Relaxed structures from a DFT study of these cases:
- a Si vacancy with added H near the interface of pseudomorphic Si0.75Ge0.25 on Si(001)
- a Si vacancy near the interface of pseudomorphic Si0.75Ge0.25 on Si(001)

They can include metastable forms and reference structures, such as a clean host or a free molecule. Learned potentials proposed many of the starting structures, and made any amorphous part.

A periodic cell (Ge30HSi209, charge +1), relaxed in HSE06:
240
Lattice="12.174 0 0 0 12.174 0 0 0 32.9198" pbc="T T T"
Si 7.921 0.598 0.682
Si 11.569 1.857 0.683
Si 3.045 3.029 0.703
Si 6.684 4.287 0.686
Ge 10.347 5.474 0.71
Si 1.835 6.686 0.703
Si 5.472 7.928 0.703
Ge 9.122 9.137 0.708
Ge 0.633 10.308 0.681
Si 4.273 11.565 0.709
Si 2.417 4.849 2.048
Si 6.114 6.111 2.048
Ge 0.022 0.028 2.076
Si 3.667 1.215 2.076
Ge 7.319 2.442 2.079
Si 10.976 3.631 2.1
Si 9.758 7.313 2.113
Si 1.24 8.483 2.102
Si 4.863 9.742 2.083
Si 8.48 10.982 2.086
Si 0.617 4.272 3.444
Ge 4.256 5.498 3.43
Si 7.921 6.711 3.43
Si 1.872 0.608 3.461
Si 5.478 1.794 3.457
Si 9.175 3.024 3.475
Si 11.59 7.9 3.464
Si 3.047 9.144 3.463
Si 6.676 10.357 3.456
Ge 10.321 11.575 3.492
Si 6.099 0.005 4.841
Ge 8.545 4.877 4.845
Si 0.021 6.079 4.829
Si 3.621 7.325 4.83
Si 7.309 8.521 4.779
Si 11.003 9.719 4.821
Si 2.481 10.982 4.83
Si 9.731 1.243 4.9
Ge 1.213 2.431 4.859
Ge 4.877 3.625 4.868
Si 7.895 0.639 6.229
Si 10.412 5.459 6.224
Si 1.827 6.687 6.204
Ge 5.493 7.887 6.192
Ge 9.158 9.095 6.178
Ge 0.643 10.37 6.238
Si 4.275 11.628 6.21
Si 11.546 1.826 6.277
Si 3.036 3.041 6.271
Si 6.717 4.25 6.253
Si 3.67 1.24 7.633
Si 7.309 2.442 7.621
Si 10.965 3.658 7.637
Si 2.415 4.872 7.584
Si 6.094 6.053 7.607
Si 9.774 7.26 7.563
Si 1.244 8.489 7.593
Ge 4.902 9.788 7.597
Ge 8.556 10.97 7.618
Si 0.017 0.035 7.657
Si 4.246 5.426 8.932
Si 7.963 6.671 8.893
Si 1.858 0.622 9.005
Si 5.493 1.872 9
Si 9.126 3.047 8.991
Si 0.627 4.261 8.994
Ge 11.575 7.922 8.995
Ge 3.055 9.12 9.021
Si 6.721 10.356 9.01
Si 10.381 11.597 9.031
Si 8.485 4.898 10.311
Ge 7.345 8.465 10.346
Ge 6.125 0.031 10.39
Si 9.725 1.244 10.374
Si 1.276 2.454 10.361
Si 4.877 3.697 10.381
Si 0.058 6.08 10.371
Ge 3.726 7.207 10.421
Si 10.97 9.777 10.399
Si 2.406 10.961 10.384
Ge 11.599 1.808 11.743
Si 6.605 4.666 11.696
Ge 10.333 5.519 11.704
Si 9.124 9.243 11.748
Si 7.905 0.785 11.796
Si 3.084 3.013 11.761
Si 1.848 6.64 11.793
Si 5.726 7.422 11.768
Si 0.62 10.334 11.769
Ge 4.281 11.429 11.781
Si 3.641 1.16 13.14
Si 7.233 2.719 13.092
Si 9.702 7.389 13.067
Si 1.249 8.498 13.108
Si 8.5 11.064 13.135
Ge 10.954 3.68 13.172
Si 2.464 4.826 13.16
Ge 4.975 9.424 13.15
Si 0.014 12.133 13.156
H 5.4 5.861 13.956
Si 1.833 0.559 14.511
Ge 5.469 1.871 14.509
Si 9.068 3.105 14.508
Si 0.649 4.248 14.528
Ge 11.557 7.949 14.532
Si 3.035 9.055 14.544
Si 6.722 10.357 14.518
Si 10.34 11.576 14.502
Si 4.164 5.443 14.678
Si 8.15 6.824 14.688
Ge 9.687 1.239 15.89
Ge 1.22 2.4 15.92
Si 8.484 4.872 15.923
Ge 0.003 6.06 15.936
Si 7.275 8.575 15.933
Si 10.925 9.789 15.914
Si 2.441 10.92 15.876
Si 6.067 12.162 15.888
Si 4.824 3.636 15.99
Si 3.59 7.293 15.981
Si 7.857 0.589 17.286
Si 11.531 1.827 17.303
Si 3.032 3.025 17.349
Si 6.664 4.273 17.303
Si 10.319 5.476 17.315
Si 5.453 7.911 17.291
Si 9.142 9.134 17.3
Si 0.605 10.351 17.261
Si 4.242 11.559 17.256
Si 1.811 6.7 17.366
Si 7.283 2.43 18.645
Si 4.853 9.748 18.64
Si 12.157 12.167 18.64
Si 3.638 1.187 18.664
Si 10.928 3.642 18.668
Si 2.415 4.857 18.69
Si 6.071 6.096 18.663
Si 9.722 7.306 18.663
Si 1.184 8.543 18.667
Si 8.492 10.958 18.656
Si 1.804 0.598 20.014
Si 5.462 1.82 20.014
Si 9.104 3.031 20.018
Si 0.582 4.259 20.03
Si 4.248 5.479 20.029
Si 7.896 6.699 20.022
Si 11.546 7.918 20.029
Si 3.028 9.139 20.01
Si 6.673 10.344 20.016
Si 10.335 11.555 20.005
Si 6.076 -0.001 21.375
Si 9.725 1.207 21.372
Si 1.199 2.426 21.376
Si 4.858 3.647 21.377
Si 8.505 4.865 21.374
Si 12.156 6.088 21.383
Si 3.635 7.312 21.374
Si 7.286 8.523 21.38
Si 10.932 9.741 21.383
Si 2.417 10.955 21.379
Si 7.902 0.601 22.735
Si 11.55 1.818 22.734
Si 3.028 3.042 22.731
Si 6.683 4.257 22.736
Si 10.33 5.475 22.736
Si 1.813 6.698 22.736
Si 5.462 7.913 22.736
Si 9.111 9.13 22.742
Si 0.592 10.344 22.737
Si 4.247 11.567 22.733
Si 3.641 1.219 24.092
Si 7.297 2.43 24.092
Si 10.944 3.649 24.093
Si 2.423 4.869 24.091
Si 6.074 6.085 24.093
Si 9.725 7.301 24.096
Si 1.203 8.521 24.097
Si 4.857 9.742 24.093
Si 8.509 10.955 24.102
Si 12.161 12.171 24.097
Si 5.469 1.824 25.449
Si 4.25 5.476 25.45
Si 1.816 0.61 25.452
Si 9.121 3.039 25.453
Si 0.599 4.26 25.45
Si 7.902 6.692 25.453
Si 11.553 7.91 25.455
Si 3.033 9.132 25.45
Si 6.683 10.346 25.456
Si 10.338 11.563 25.458
Si 6.077 0 26.812
Si 9.733 1.217 26.817
Si 1.212 2.437 26.812
Si 4.864 3.65 26.808
Si 8.512 4.864 26.812
Si 12.165 6.085 26.813
Si 3.644 7.305 26.806
Si 7.298 8.519 26.811
Si 10.95 9.737 26.814
Si 2.428 10.959 26.81
Si 7.904 0.607 28.17
Si 11.562 1.829 28.174
Si 3.041 3.045 28.169
Si 6.687 4.256 28.171
Si 10.339 5.472 28.17
Si 1.822 6.697 28.167
Si 5.472 7.908 28.164
Si 9.123 9.13 28.172
Si 0.606 10.348 28.168
Si 4.253 11.566 28.172
Si 0.004 0.002 29.526
Si 3.651 1.222 29.532
Si 7.297 2.431 29.532
Si 10.955 3.653 29.538
Si 2.436 4.874 29.526
Si 6.076 6.083 29.526
Si 9.73 7.299 29.525
Si 1.219 8.524 29.527
Si 4.87 9.735 29.52
Si 8.518 10.959 29.53
Si 1.828 0.61 30.89
Si 5.475 1.826 30.899
Si 9.124 3.039 30.89
Si 0.617 4.266 30.888
Si 4.256 5.479 30.896
Si 7.9 6.696 30.881
Si 11.562 7.906 30.874
Si 3.054 9.124 30.885
Si 6.689 10.349 30.885
Si 10.351 11.573 30.881
Si 1.225 2.439 32.248
Si 8.497 4.866 32.234
Si 0.023 6.099 32.242
Si 7.274 8.516 32.237
Si 10.954 9.735 32.214
Si 2.478 10.961 32.233
Si 9.746 1.218 32.254
Si 4.861 3.653 32.259
Si 3.653 7.305 32.262
Si 6.09 12.171 32.255

A periodic cell (Ge30HSi209, net moment 1 μB), relaxed in HSE06:
240
Lattice="12.174 0 0 0 12.174 0 0 0 32.9198" pbc="T T T"
Si 7.92 0.597 0.684
Si 11.569 1.855 0.685
Si 3.044 3.028 0.706
Si 6.684 4.286 0.688
Ge 10.346 5.473 0.713
Si 1.834 6.684 0.705
Si 5.471 7.927 0.705
Ge 9.121 9.137 0.71
Ge 0.632 10.307 0.683
Si 4.273 11.565 0.712
Ge 0.02 0.026 2.079
Si 3.665 1.213 2.079
Ge 7.317 2.441 2.082
Si 10.974 3.629 2.103
Si 2.415 4.848 2.051
Si 6.112 6.11 2.051
Si 9.755 7.312 2.115
Si 1.238 8.481 2.104
Si 4.861 9.741 2.086
Si 8.478 10.981 2.089
Si 0.614 4.271 3.447
Ge 4.254 5.497 3.434
Si 7.918 6.71 3.434
Si 1.869 0.605 3.464
Si 5.476 1.792 3.461
Si 9.172 3.022 3.479
Si 11.587 7.899 3.467
Si 3.044 9.142 3.467
Si 6.674 10.356 3.46
Ge 10.318 11.574 3.496
Si 6.096 0.002 4.846
Ge 8.542 4.875 4.85
Si 0.016 6.077 4.831
Si 3.618 7.323 4.835
Si 7.306 8.52 4.783
Si 10.998 9.717 4.824
Si 2.477 10.979 4.833
Si 9.727 1.24 4.907
Ge 1.208 2.428 4.863
Ge 4.873 3.623 4.873
Si 7.892 0.635 6.237
Si 10.409 5.458 6.23
Si 1.821 6.686 6.206
Ge 5.49 7.887 6.199
Ge 9.155 9.094 6.184
Ge 0.638 10.368 6.243
Si 4.272 11.623 6.214
Si 11.541 1.824 6.284
Si 3.029 3.037 6.273
Si 6.714 4.248 6.259
Si 3.665 1.235 7.635
Si 7.305 2.439 7.628
Si 10.959 3.657 7.645
Si 2.406 4.868 7.584
Si 6.09 6.051 7.613
Si 9.772 7.258 7.569
Si 1.239 8.487 7.598
Ge 4.898 9.786 7.606
Ge 8.551 10.966 7.628
Si 0.011 0.031 7.665
Si 4.234 5.422 8.928
Si 7.959 6.671 8.898
Si 1.855 0.618 9.011
Si 5.486 1.866 9.004
Si 9.117 3.051 9.002
Si 0.62 4.263 9.001
Ge 11.571 7.921 9.003
Ge 3.049 9.113 9.027
Si 6.719 10.347 9.024
Si 10.377 11.594 9.042
Si 8.479 4.902 10.323
Ge 6.123 0.028 10.398
Si 9.719 1.244 10.381
Si 1.269 2.451 10.365
Si 4.871 3.693 10.376
Si 0.045 6.078 10.384
Ge 3.726 7.201 10.422
Ge 7.345 8.457 10.363
Si 10.964 9.773 10.413
Si 2.407 10.958 10.391
Si 6.577 4.692 11.692
Ge 10.315 5.546 11.723
Si 7.901 0.79 11.807
Ge 11.592 1.813 11.751
Si 3.079 3.009 11.761
Si 1.842 6.642 11.793
Si 5.723 7.381 11.768
Si 9.128 9.221 11.769
Si 0.623 10.33 11.775
Ge 4.286 11.413 11.792
Si 3.643 1.154 13.141
Si 7.225 2.737 13.093
Si 9.691 7.387 13.13
Si 1.262 8.501 13.121
Si 8.5 11.06 13.139
Ge 10.934 3.687 13.173
Si 2.446 4.82 13.16
Ge 4.997 9.402 13.159
Si 0.012 12.133 13.159
H 5.375 5.851 13.923
Si 1.834 0.558 14.513
Ge 5.47 1.87 14.51
Si 9.052 3.125 14.522
Si 0.632 4.252 14.527
Ge 11.562 7.953 14.51
Si 3.054 9.054 14.542
Si 6.737 10.337 14.534
Si 10.342 11.573 14.507
Si 7.95 6.763 14.554
Si 4.15 5.438 14.666
Ge 9.687 1.246 15.883
Ge 1.219 2.404 15.916
Si 8.487 4.921 15.908
Ge 0.001 6.072 15.934
Si 7.32 8.542 15.926
Si 10.934 9.782 15.915
Si 2.45 10.919 15.876
Si 6.076 12.156 15.883
Si 4.829 3.642 15.987
Si 3.603 7.291 15.981
Si 7.864 0.59 17.286
Si 11.532 1.832 17.301
Si 3.035 3.03 17.342
Si 6.681 4.279 17.285
Si 10.308 5.472 17.303
Si 5.476 7.919 17.273
Si 9.136 9.139 17.297
Si 0.609 10.354 17.258
Si 4.25 11.561 17.255
Si 1.815 6.702 17.358
Si 7.288 2.437 18.636
Si 4.863 9.744 18.634
Si 12.163 12.171 18.636
Si 3.645 1.192 18.659
Si 10.937 3.653 18.662
Si 2.421 4.862 18.686
Si 6.077 6.099 18.651
Si 9.733 7.31 18.655
Si 1.193 8.545 18.664
Si 8.509 10.96 18.655
Si 1.81 0.602 20.01
Si 5.47 1.824 20.008
Si 9.111 3.034 20.01
Si 0.588 4.26 20.027
Si 4.257 5.483 20.021
Si 7.903 6.702 20.012
Si 11.551 7.92 20.023
Si 3.037 9.142 20.005
Si 6.683 10.347 20.009
Si 10.341 11.564 20.007
Si 6.082 0.001 21.37
Si 9.732 1.214 21.371
Si 1.206 2.43 21.374
Si 4.864 3.651 21.372
Si 8.51 4.869 21.366
Si 12.163 6.092 21.379
Si 3.642 7.313 21.369
Si 7.292 8.525 21.373
Si 10.94 9.743 21.378
Si 2.424 10.958 21.375
Si 7.908 0.604 22.731
Si 11.556 1.824 22.733
Si 3.035 3.044 22.729
Si 6.689 4.259 22.731
Si 10.336 5.478 22.73
Si 1.819 6.7 22.732
Si 5.468 7.916 22.732
Si 9.117 9.133 22.736
Si 0.598 10.347 22.733
Si 4.253 11.57 22.729
Si 12.166 0 24.093
Si 3.646 1.22 24.09
Si 7.301 2.433 24.089
Si 10.95 3.653 24.091
Si 2.429 4.872 24.088
Si 6.08 6.087 24.089
Si 9.73 7.303 24.091
Si 1.208 8.523 24.093
Si 4.862 9.743 24.089
Si 8.514 10.957 24.097
Si 1.82 0.612 25.45
Si 5.474 1.826 25.448
Si 0.603 4.264 25.449
Si 4.255 5.478 25.448
Si 3.037 9.134 25.448
Si 9.125 3.041 25.45
Si 7.906 6.693 25.45
Si 11.557 7.912 25.451
Si 6.687 10.348 25.452
Si 10.342 11.565 25.455
Si 6.08 0.001 26.81
Si 9.736 1.219 26.815
Si 1.215 2.439 26.81
Si 4.867 3.652 26.806
Si 8.515 4.866 26.81
Si 12.168 6.088 26.812
Si 3.648 7.306 26.804
Si 7.301 8.52 26.809
Si 10.952 9.739 26.812
Si 2.431 10.961 26.808
Si 7.907 0.608 28.169
Si 11.565 1.831 28.172
Si 3.044 3.046 28.168
Si 6.69 4.257 28.17
Si 10.342 5.473 28.169
Si 1.825 6.699 28.166
Si 5.475 7.909 28.163
Si 9.126 9.131 28.17
Si 0.608 10.349 28.167
Si 4.255 11.568 28.171
Si 0.005 0.002 29.526
Si 3.652 1.222 29.532
Si 7.299 2.431 29.532
Si 10.956 3.654 29.538
Si 2.438 4.875 29.526
Si 6.078 6.084 29.526
Si 9.732 7.3 29.524
Si 1.221 8.525 29.528
Si 4.871 9.736 29.52
Si 8.519 10.959 29.53
Si 1.829 0.61 30.89
Si 5.476 1.826 30.9
Si 9.125 3.039 30.89
Si 0.618 4.266 30.888
Si 4.257 5.479 30.897
Si 7.901 6.696 30.882
Si 11.563 7.906 30.874
Si 3.055 9.125 30.886
Si 6.69 10.349 30.885
Si 10.352 11.573 30.881
Si 1.224 2.439 32.249
Si 8.496 4.866 32.235
Si 0.022 6.098 32.243
Si 7.274 8.516 32.239
Si 10.954 9.735 32.215
Si 2.478 10.961 32.235
Si 9.745 1.218 32.255
Si 4.861 3.653 32.261
Si 3.653 7.305 32.264
Si 6.089 12.17 32.257

A periodic cell (Ge30HSi209, charge -1), relaxed in HSE06:
240
Lattice="12.174 0 0 0 12.174 0 0 0 32.9198" pbc="T T T"
Si 7.929 0.587 0.696
Si 11.576 1.846 0.696
Si 3.051 3.019 0.714
Si 6.69 4.276 0.697
Ge 10.352 5.463 0.723
Si 1.84 6.676 0.71
Si 5.478 7.917 0.71
Ge 9.129 9.127 0.718
Ge 0.64 10.3 0.692
Si 4.282 11.555 0.718
Ge 0.032 0.018 2.095
Si 3.678 1.202 2.088
Ge 7.325 2.429 2.096
Si 10.982 3.618 2.118
Si 2.424 4.84 2.06
Si 6.121 6.1 2.06
Si 9.764 7.302 2.128
Si 1.246 8.47 2.112
Si 4.871 9.73 2.094
Si 8.492 10.968 2.103
Ge 4.265 5.483 3.446
Si 7.928 6.695 3.446
Si 1.888 0.592 3.479
Si 5.486 1.775 3.479
Si 9.181 3.004 3.498
Si 0.626 4.263 3.46
Si 11.599 7.885 3.482
Si 3.057 9.123 3.474
Si 6.687 10.338 3.472
Ge 10.336 11.553 3.517
Si 7.317 8.502 4.801
Si 2.493 10.956 4.844
Si 9.736 1.216 4.926
Ge 1.232 2.422 4.872
Ge 4.888 3.61 4.889
Ge 8.553 4.861 4.865
Si 0.034 6.067 4.852
Si 3.635 7.309 4.851
Si 11.02 9.696 4.854
Si 6.107 12.152 4.863
Si 10.421 5.446 6.245
Si 1.844 6.672 6.23
Ge 5.506 7.866 6.223
Ge 9.166 9.073 6.205
Si 4.286 11.582 6.232
Si 7.901 0.599 6.262
Si 11.565 1.809 6.283
Si 3.048 3.032 6.298
Si 6.728 4.232 6.278
Ge 0.673 10.337 6.274
Si 3.674 1.203 7.63
Si 7.318 2.413 7.637
Si 10.984 3.637 7.644
Si 2.443 4.869 7.623
Si 6.106 6.032 7.642
Si 9.781 7.24 7.596
Si 1.295 8.463 7.65
Ge 4.908 9.751 7.649
Si 0.03 0.017 7.665
Ge 8.546 10.924 7.671
Si 7.973 6.644 8.935
Si 1.87 0.595 9.018
Si 5.492 1.813 8.995
Si 9.146 3.027 8.993
Si 0.637 4.256 9.01
Si 4.267 5.422 8.989
Ge 11.594 7.908 9.013
Si 10.397 11.581 9.039
Ge 3.114 9.034 9.127
Si 6.725 10.271 9.092
Si 8.494 4.85 10.323
Si 9.731 1.223 10.377
Si 1.278 2.437 10.367
Si 4.894 3.629 10.36
Si 0.068 6.073 10.4
Si 11.005 9.778 10.407
Si 2.439 10.942 10.401
Ge 6.132 12.166 10.406
Ge 7.368 8.384 10.466
Ge 3.91 7.159 10.606
Ge 11.593 1.814 11.749
Si 6.583 4.61 11.673
Ge 10.313 5.561 11.722
Si 7.912 0.76 11.802
Si 3.083 3.009 11.758
Si 1.877 6.65 11.797
Si 9.184 9.234 11.763
Si 0.648 10.336 11.779
Ge 4.293 11.423 11.818
Si 5.999 7.232 12.128
Si 3.634 1.165 13.14
Si 7.226 2.695 13.059
Si 9.69 7.411 13.135
Si 1.275 8.507 13.126
Si 8.504 11.051 13.14
Ge 10.911 3.689 13.163
Si 2.406 4.81 13.156
Ge 5.021 9.422 13.162
Si 0.012 12.138 13.158
H 5.309 5.774 13.877
Si 7.693 6.893 14.261
Si 1.827 0.57 14.514
Ge 5.461 1.889 14.499
Si 9.014 3.156 14.499
Si 0.597 4.253 14.523
Ge 11.561 7.972 14.498
Si 3.064 9.092 14.537
Si 6.72 10.396 14.548
Si 10.335 11.596 14.503
Si 4.091 5.43 14.663
Si 8.361 5.043 15.736
Si 6.068 0.026 15.89
Ge 9.666 1.281 15.869
Ge 1.196 2.414 15.912
Ge 12.152 6.088 15.921
Si 7.319 8.564 15.878
Si 10.929 9.802 15.909
Si 2.436 10.933 15.881
Si 4.801 3.651 15.98
Si 3.593 7.313 15.96
Si 6.667 4.322 17.232
Si 10.209 5.517 17.201
Si 5.477 7.942 17.242
Si 4.241 11.582 17.249
Si 7.854 0.625 17.284
Si 11.506 1.854 17.292
Si 3.012 3.04 17.337
Si 1.801 6.718 17.338
Si 9.116 9.156 17.27
Si 0.595 10.378 17.257
Si 12.142 0.021 18.631
Si 7.276 2.484 18.607
Si 10.879 3.704 18.598
Si 6.06 6.121 18.625
Si 9.712 7.328 18.625
Si 4.853 9.757 18.615
Si 8.494 10.976 18.633
Si 3.627 1.207 18.654
Si 2.403 4.881 18.671
Si 1.181 8.56 18.652
Si 1.791 0.619 20.003
Si 5.461 1.853 19.986
Si 9.094 3.063 19.991
Si 0.545 4.287 19.983
Si 4.244 5.501 20.003
Si 7.887 6.72 19.99
Si 11.532 7.929 20
Si 3.026 9.157 19.99
Si 6.671 10.364 19.992
Si 10.321 11.578 19.996
Si 6.072 0.023 21.349
Si 1.177 2.458 21.345
Si 9.716 1.236 21.352
Si 4.85 3.671 21.358
Si 8.496 4.891 21.353
Si 12.147 6.107 21.363
Si 3.631 7.328 21.356
Si 7.281 8.54 21.358
Si 10.926 9.754 21.361
Si 2.411 10.972 21.363
Si 7.896 0.62 22.717
Si 11.541 1.838 22.718
Si 3.014 3.063 22.706
Si 6.678 4.274 22.72
Si 10.324 5.492 22.72
Si 1.807 6.711 22.717
Si 5.458 7.929 22.72
Si 9.106 9.143 22.725
Si 0.586 10.355 22.72
Si 4.244 11.587 22.712
Si 12.156 0.011 24.079
Si 3.631 1.236 24.072
Si 7.291 2.446 24.079
Si 10.939 3.665 24.081
Si 2.418 4.884 24.078
Si 6.071 6.1 24.081
Si 9.721 7.315 24.084
Si 1.199 8.532 24.083
Si 4.855 9.758 24.077
Si 8.505 10.971 24.085
Si 1.812 0.619 25.439
Si 5.462 1.835 25.436
Si 9.117 3.049 25.444
Si 0.596 4.271 25.442
Si 4.247 5.486 25.44
Si 7.9 6.701 25.445
Si 11.55 7.919 25.446
Si 3.031 9.142 25.438
Si 6.681 10.357 25.443
Si 10.335 11.573 25.446
Si 6.074 0.009 26.802
Si 9.731 1.225 26.809
Si 1.21 2.445 26.804
Si 4.861 3.659 26.801
Si 8.511 4.872 26.806
Si 12.164 6.093 26.808
Si 3.643 7.314 26.798
Si 7.297 8.528 26.804
Si 10.948 9.746 26.807
Si 2.426 10.967 26.801
Si 7.903 0.611 28.165
Si 11.562 1.832 28.169
Si 3.041 3.047 28.165
Si 6.687 4.259 28.168
Si 10.339 5.475 28.168
Si 1.823 6.701 28.164
Si 5.473 7.912 28.16
Si 9.124 9.134 28.168
Si 0.606 10.351 28.164
Si 4.253 11.57 28.167
Si 0.005 0.003 29.526
Si 3.653 1.223 29.532
Si 7.299 2.432 29.532
Si 10.956 3.654 29.538
Si 2.437 4.875 29.526
Si 6.078 6.085 29.526
Si 9.732 7.301 29.525
Si 1.22 8.526 29.527
Si 4.871 9.737 29.519
Si 8.519 10.961 29.529
Si 1.831 0.607 30.893
Si 5.479 1.822 30.903
Si 9.127 3.034 30.894
Si 0.62 4.261 30.891
Si 4.259 5.475 30.899
Si 7.904 6.692 30.884
Si 11.565 7.903 30.877
Si 3.057 9.122 30.887
Si 6.693 10.345 30.887
Si 10.354 11.57 30.884
Si 8.5 4.861 32.241
Si 0.025 6.092 32.248
Si 7.28 8.511 32.243
Si 10.959 9.731 32.22
Si 2.483 10.957 32.24
Si 9.751 1.213 32.263
Si 1.229 2.434 32.256
Si 4.866 3.648 32.266
Si 3.657 7.301 32.267
Si 6.097 12.165 32.263
